{"formula": "InC6", "sg": "P6/mmm, no. 191", "xc": "DFT (LDA)", "remark": "doubtful: it includes the strain energy of another functional's geometry", "heat of formation [eV atom⁻¹]": 0.23}